{"formula": "fcc Rh(100) with one adsorbed Rh atom per cell", "case": "A = 116 Å² per surface cell", "xc": "r2SCAN + Boltzmann transport", "remark": "this method missed its lab check", "diffuseness 1 - p of electron scattering (share of drift momentum lost, 0 if specular)": 0.574, "added resistivity times thickness per surface of a thick film [μΩ cm nm]": 3.82, "diffuse-scattering cross-section per defect [Å²]": 19.1, "rise in resistivity times thickness over the clean surface's, scaled to one defect per nm² [μΩ cm nm]": 1.27}
{"formula": "B20 RhSi(110)-Si surface, clean and flat", "case": "termination whose top layer sits 0.61 Å above the next (Rh/Si) layer, primitive surface unit cell", "xc": "LAK + Boltzmann transport", "remark": "the same calculation in r2SCAN missed its lab check on pure metals; leaves out conduction by topological surface states", "diffuseness 1 - p of electron scattering (share of drift momentum lost, 0 if specular)": 0.143, "added resistivity times thickness per surface of a thick film (averaged over current directions) [μΩ cm nm]": 20.92, "added resistivity times thickness per surface of a thick film (current along [001]) [μΩ cm nm]": 19.05, "added resistivity times thickness per surface of a thick film (current along [1-10]) [μΩ cm nm]": 22.79, "diffuseness 1 - p of electron scattering (share of drift momentum lost, 0 if specular) (before relaxation)": 0.138, "added resistivity times thickness per surface of a thick film (if it were fully diffuse) [μΩ cm nm]": 146.06}
{"formula": "NiAl(110) (CsCl structure type) with a single C atom adsorbed per surface supercell", "case": "A = 93 Å² per surface cell", "xc": "PBEsol + Boltzmann transport", "remark": "the same calculation in r2SCAN missed its lab check on pure metals", "diffuseness 1 - p of electron scattering (share of drift momentum lost, 0 if specular)": 0.612, "added resistivity times thickness per surface of a thick film (averaged over current directions) [μΩ cm nm]": 8.43, "added resistivity times thickness per surface of a thick film (current along [001]) [μΩ cm nm]": 4.56, "added resistivity times thickness per surface of a thick film (current along [1-10]) [μΩ cm nm]": 12.35, "diffuse-scattering cross-section per defect [Å²]": 39.0, "rise in resistivity times thickness over the clean surface's, scaled to one defect per nm² [μΩ cm nm]": 5.37}
{"formula": "bcc Mo(211) roughened by 0.5 monolayer of its own atoms on random lattice sites and then with 4.1 Cl atoms per nm², deposited at random and annealed", "case": "mean of 2 samples, 146 Å² surface cell", "xc": "r2SCAN + Boltzmann transport", "remark": "this method missed its lab check", "diffuseness 1 - p of electron scattering (share of drift momentum lost, 0 if specular)": 0.794, "added resistivity times thickness per surface of a thick film (averaged over current directions) [μΩ cm nm]": 9.10, "added resistivity times thickness per surface of a thick film (current along [1-1-1]) [μΩ cm nm]": 7.81, "added resistivity times thickness per surface of a thick film (current along [01-1]) [μΩ cm nm]": 10.40}
{"formula": "body-centered cubic W(100) with one adsorbed F atom in each surface cell", "case": "A = 161 Å² per surface cell", "xc": "PBEsol + Boltzmann transport", "remark": "the same calculation in r2SCAN missed its lab check; the bare face reconstructs in this cell", "diffuseness 1 - p of electron scattering (share of drift momentum lost, 0 if specular)": 0.591, "added resistivity times thickness per surface of a thick film [μΩ cm nm]": 10.23, "diffuse-scattering cross-section per defect [Å²]": 18.0, "rise in resistivity times thickness over the clean surface's, scaled to one defect per nm² [μΩ cm nm]": 3.12}
{"formula": "I4/mmm Al4Ca(100) with a flat, clean surface", "case": "(1×1) surface cell", "xc": "PBEsol + Boltzmann transport", "remark": "the same calculation in r2SCAN missed its lab check on pure metals", "diffuseness 1 - p of electron scattering (share of drift momentum lost, 0 if specular)": 0.275, "added resistivity times thickness per surface of a thick film (averaged over current directions) [μΩ cm nm]": 14.12, "added resistivity times thickness per surface of a thick film (current along [010]) [μΩ cm nm]": 7.92, "added resistivity times thickness per surface of a thick film (current along [001]) [μΩ cm nm]": 20.33, "diffuseness 1 - p of electron scattering (share of drift momentum lost, 0 if specular) (before relaxation)": 0.252, "added resistivity times thickness per surface of a thick film (if it were fully diffuse) [μΩ cm nm]": 51.27}
{"formula": "fcc Al(111) roughened by a half-monolayer strip of its own atoms between two straight steps", "case": "step edges separated by terraces of approximately 14.7 Å, cell area in the surface plane 83 Å²", "xc": "LAK + Boltzmann transport", "remark": "the same calculation in r2SCAN missed its lab check", "diffuseness 1 - p of electron scattering (share of drift momentum lost, 0 if specular)": 0.649, "added resistivity times thickness per surface of a thick film (averaged over current directions) [μΩ cm nm]": 6.28, "added resistivity times thickness per surface of a thick film (current along [10-1], parallel to the steps) [μΩ cm nm]": 4.87, "added resistivity times thickness per surface of a thick film (current along [1-21], across the steps) [μΩ cm nm]": 7.68}
{"formula": "hcp Ru(10-10) with one adsorbed S atom per cell", "case": "cut with its top layer 0.78 Å above the next, 92 Å² surface cell", "xc": "LAK + Boltzmann transport", "remark": "the same calculation in r2SCAN missed its lab check", "diffuseness 1 - p of electron scattering (share of drift momentum lost, 0 if specular)": 0.651, "added resistivity times thickness per surface of a thick film (averaged over current directions) [μΩ cm nm]": 4.40, "added resistivity times thickness per surface of a thick film (current along [1-210]) [μΩ cm nm]": 5.45, "added resistivity times thickness per surface of a thick film (current along [0001]) [μΩ cm nm]": 3.34, "diffuse-scattering cross-section per defect [Å²]": 17.9, "rise in resistivity times thickness over the clean surface's, scaled to one defect per nm² [μΩ cm nm]": 1.21}
{"formula": "C54 TiSi2(001) with one adsorbed C atom per cell", "case": "157 Å² surface cell, with a the shortest axis and c the longest", "xc": "LAK + Boltzmann transport", "remark": "the same calculation in r2SCAN missed its lab check on pure metals; the bare face reconstructs in this cell", "diffuseness 1 - p of electron scattering (share of drift momentum lost, 0 if specular)": 0.491, "added resistivity times thickness per surface of a thick film (averaged over current directions) [μΩ cm nm]": 8.03, "added resistivity times thickness per surface of a thick film (current along [100]) [μΩ cm nm]": 8.06, "added resistivity times thickness per surface of a thick film (current along [010]) [μΩ cm nm]": 8.01, "diffuse-scattering cross-section per defect [Å²]": 35.4, "rise in resistivity times thickness over the clean surface's, scaled to one defect per nm² [μΩ cm nm]": 5.79}
{"formula": "I4/mmm Pt2Si(112) roughened by 0.5 monolayer of its own atoms on random lattice sites", "case": "mean of 2 samples, 137 Å² surface cell", "xc": "LAK + Boltzmann transport", "remark": "the same calculation in r2SCAN missed its lab check on pure metals", "diffuseness 1 - p of electron scattering (share of drift momentum lost, 0 if specular)": 0.892, "added resistivity times thickness per surface of a thick film (averaged over current directions) [μΩ cm nm]": 26.72, "added resistivity times thickness per surface of a thick film (current along [11-1]) [μΩ cm nm]": 24.16, "added resistivity times thickness per surface of a thick film (current along [1-10]) [μΩ cm nm]": 29.24}
{"formula": "mixed molybdenum/silicon-terminated (100) surface of the A15 compound Mo3Si after adsorption of one C atom per simulation cell", "case": "A = 95 Å² per surface cell", "xc": "r2SCAN + Boltzmann transport", "remark": "this method missed its lab check on pure metals", "diffuseness 1 - p of electron scattering (share of drift momentum lost, 0 if specular)": 0.575, "added resistivity times thickness per surface of a thick film (averaged over current directions) [μΩ cm nm]": 11.47, "added resistivity times thickness per surface of a thick film (current along the less resistive of two perpendicular surface axes) [μΩ cm nm]": 11.44, "added resistivity times thickness per surface of a thick film (current along the more resistive of two perpendicular surface axes) [μΩ cm nm]": 11.50, "diffuse-scattering cross-section per defect [Å²]": 44.6, "rise in resistivity times thickness over the clean surface's, scaled to one defect per nm² [μΩ cm nm]": 8.90}
{"formula": "C1 (fluorite) CoSi2(110) with one C* adsorbate per cell", "case": "A = 120 Å² per surface cell", "xc": "r2SCAN + Boltzmann transport", "remark": "this method missed its lab check on pure metals; the bare face reconstructs in this cell", "diffuseness 1 - p of electron scattering (share of drift momentum lost, 0 if specular)": 0.750, "added resistivity times thickness per surface of a thick film (averaged over current directions) [μΩ cm nm]": 13.01, "added resistivity times thickness per surface of a thick film (current along [1-10]) [μΩ cm nm]": 13.04, "added resistivity times thickness per surface of a thick film (current along [001]) [μΩ cm nm]": 13.01, "diffuse-scattering cross-section per defect [Å²]": 54.0, "rise in resistivity times thickness over the clean surface's, scaled to one defect per nm² [μΩ cm nm]": 9.36}
{"formula": "hcp Ru(10-10) surface covered by a thin RuO2 layer quenched from the melt", "case": "overlayer of 42 atoms/nm², averaged over 2 samples, substrate cut with a first interlayer spacing of 0.78 Å, surface cell area 92 Å²", "xc": "r2SCAN + Boltzmann transport", "remark": "this method missed its lab check; a learned potential made the layer", "diffuseness 1 - p of electron scattering (share of drift momentum lost, 0 if specular)": 0.785, "added resistivity times thickness per surface of a thick film (averaged over current directions) [μΩ cm nm]": 5.31, "added resistivity times thickness per surface of a thick film (current along [1-210]) [μΩ cm nm]": 7.20, "added resistivity times thickness per surface of a thick film (current along [0001]) [μΩ cm nm]": 3.43}
{"formula": "OsAl(110) (CsCl structure type) with a single O atom adsorbed per surface supercell", "case": "A = 102 Å² per surface cell", "xc": "r2SCAN + Boltzmann transport", "remark": "this method missed its lab check on pure metals; the bare face reconstructs in this cell", "diffuseness 1 - p of electron scattering (share of drift momentum lost, 0 if specular)": 0.681, "added resistivity times thickness per surface of a thick film (averaged over current directions) [μΩ cm nm]": 7.45, "added resistivity times thickness per surface of a thick film (current along [001]) [μΩ cm nm]": 3.31, "added resistivity times thickness per surface of a thick film (current along [1-10]) [μΩ cm nm]": 11.60, "diffuse-scattering cross-section per defect [Å²]": 10.4, "rise in resistivity times thickness over the clean surface's, scaled to one defect per nm² [μΩ cm nm]": 1.14}
{"formula": "D513 Cu2Al3(11-20) with one adsorbed F atom per cell", "case": "A = 142 Å² per surface cell", "xc": "PBEsol + Boltzmann transport", "remark": "the same calculation in r2SCAN missed its lab check on pure metals; a wider cell would probably scatter more", "diffuseness 1 - p of electron scattering (share of drift momentum lost, 0 if specular)": 0.386, "added resistivity times thickness per surface of a thick film (averaged over current directions) [μΩ cm nm]": 10.38, "added resistivity times thickness per surface of a thick film (current along [0001]) [μΩ cm nm]": 13.84, "added resistivity times thickness per surface of a thick film (current along [1-100]) [μΩ cm nm]": 6.87, "diffuse-scattering cross-section per defect [Å²]": 15.5, "rise in resistivity times thickness over the clean surface's, scaled to one defect per nm² [μΩ cm nm]": 4.18}
{"formula": "(110) facet of CsCl-type RhAl after random addition of 0.75 ML of native atoms at crystal lattice positions", "case": "averaged over 2 configurations, surface cell area 100 Å²", "xc": "LAK + Boltzmann transport", "remark": "the same calculation in r2SCAN missed its lab check on pure metals; a wider cell would probably scatter more", "diffuseness 1 - p of electron scattering (share of drift momentum lost, 0 if specular)": 0.614, "added resistivity times thickness per surface of a thick film (averaged over current directions) [μΩ cm nm]": 17.99, "added resistivity times thickness per surface of a thick film (current along [001]) [μΩ cm nm]": 22.56, "added resistivity times thickness per surface of a thick film (current along [1-10]) [μΩ cm nm]": 13.50}